Calculated properties

Crystal & Symmetry & System & Functional & Remark & Result \\
\hline
AlSCl & P2$_{1}$/m, monoclinic & mercury-on-aluminum substitution (HgAl), 1 in 8 & LDA & - & net spin moment of the cell 0.998 μB; largest spin moment on one atom 0.290 μB \\
K4AgAuP2 & C2/m & neutral K vacancy, 32-atom cell & r2SCAN+D3(BJ) & - & net spin moment of the cell 1 μB; largest spin moment on one atom 0.086 μB \\
LaIrSbO6 & P312 & N substituting for O, 1 in 18 & HSE06 & - & net spin moment of the cell 2 μB; largest spin moment on one atom 0.707 μB \\
Cu2ZrSSeTe & P-1 & neutral Cu-on-S antisite, 24-atom cell & PBEsol & doubtful & net spin moment of the cell 0.194 μB; largest spin moment on one atom 0.030 μB \\
tantalum pentoxide & Cmmm, orthorhombic & molybdenum-on-tantalum substitution (MoTa), 25% Mo & r2SCAN & - & net spin moment of the cell 1 μB \\
beta-yttrium disilicate & - & zinc-on-silicon substitution (ZnSi), 1 in 6 & r2SCAN & - & net spin moment of the cell 2 μB; largest spin moment on one atom 0.474 μB \\
γ-indium monoselenide & - & tantalum-on-indium substitution (TaIn) (site 2 of 2), 1 in 14 & r2SCAN+rVV10 & - & net spin moment of the cell 2 μB; largest spin moment on one atom 1.068 μB \\
Mg$_{3}$S$_{2}$Se & Immm, orthorhombic & phosphorus-on-sulfur substitution (PS), 1 in 18 & RS-DDH & - & net spin moment of the cell 1 μB; largest spin moment on one atom 0.434 μB \\
H$_{2}$InAsO$_{5}$ & P$\bar{1}$, triclinic & tin-on-arsenic substitution (SnAs), 1 in 4 & AM05 & - & net spin moment of the cell 1 μB; largest spin moment on one atom 0.533 μB \\
wolframite nickel tungstate & - & hydrogen-on-oxygen substitution (HO) (next to 1 Ni and 2 W), 12.5% H & revTPSS & not the ground state & net spin moment of the cell 3 μB; largest spin moment on one atom 1.432 μB \\
FeIr$_{6}$Pt intermetallic & P4/mmm, tetragonal & neutral platinum vacancy (VPt), 32-atom cell & PBEsol & doubtful & net spin moment of the cell 8.147 μB \\
MgAc$_{2}$NiO$_{6}$ (magnesium actinium nickel oxide) & Fm$\bar{3}$m, cubic & nitrogen-on-oxygen substitution (NO), 1 in 24 & revTPSS & - & net spin moment of the cell 1 μB; largest spin moment on one atom 0.501 μB \\
ordered Mg$_{0.25}$Cd$_{0.75}$Te & Pm, monoclinic & neutral cadmium vacancy (VCd) (site 3 of 3), 32-atom cell & WC & doubtful: the moment doesn't fit the electron count, so bands are partly filled on this k-mesh & net spin moment of the cell 1.176 μB; largest spin moment on one atom 0.216 μB \\
lanthanum scandate & P$\bar{6}$m2, hexagonal & neutral lanthanum vacancy (VLa), 45-atom cell & BEEF-vdW & - & net spin moment of the cell 2.985 μB; largest spin moment on one atom 0.120 μB \\
BaCoSe$_{2}$O$_{8}$ & R$\bar{3}$, rhombohedral & sulfur-on-oxygen substitution (SO) (4-fold site), 1 in 24 & r2SCAN & - & net spin moment of the cell 9 μB; largest spin moment on one atom 2.660 μB \\
GaAlB$_{2}$N$_{4}$ & P3m1, trigonal & lead-on-gallium substitution (PbGa) (site 2 of 2), 25% Pb & rMS-RPBEl & doubtful & net spin moment of the cell 0.412 μB; largest spin moment on one atom 0.115 μB \\
stannite SnHgCu$_{2}$Te$_{4}$ & - & $\mathrm{Co_{Hg}}$, 1 in 4 & PBEsol & doubtful: the moment doesn't fit the electron count, so bands are partly filled on this k-mesh & net spin moment of the cell 1.5 μB; largest spin moment on one atom 1.072 μB \\
ZnS & Cm & Ge substituting for S (site 4 of 5), 1 in 20 & LDA & doubtful & net spin moment of the cell 0.100 μB; largest spin moment on one atom 0.013 μB \\
K2NiF4-type barium orthostannate & - & vanadium-on-tin substitution, 1 in 5 & r2SCAN+D3(BJ)-ATM & - & net spin moment of the cell 1 μB; largest spin moment on one atom 0.854 μB \\
wolframite-type ScNbO4 & P2/c & Ca substituting for Sc, 1 in 4 & PBEsol & - & net spin moment of the cell 0.999 μB; largest spin moment on one atom 0.090 μB \\
scheelite-type barium tungstate & - & cerium-on-tungsten substitution (CeW), 1 in 4 & rVV10+U & - & net spin moment of the cell 2.001 μB; largest spin moment on one atom 0.361 μB \\
Ag$_{2}$SiS$_{3}$ & Cc, monoclinic & cadmium-on-silver substitution (CdAg) (site 1 of 2), 1 in 12 & PBEsol & doubtful: the moment doesn't fit the electron count, so bands are partly filled on this k-mesh & net spin moment of the cell 0.889 μB; largest spin moment on one atom 0.153 μB \\
molybdenum trioxide-II & P2$_{1}$/m, monoclinic & cadmium-on-molybdenum substitution (CdMo), 1 in 8 & r2SCAN & - & net spin moment of the cell 4 μB; largest spin moment on one atom 1.590 μB \\
ordered ZnS$_{0.6}$Te$_{0.4}$ & R3m, rhombohedral & phosphorus-on-sulfur substitution (PS) (site 3 of 3), 1 in 12 & HSE06 & doubtful & net spin moment of the cell 0.000 μB; largest spin moment on one atom 0.000 μB \\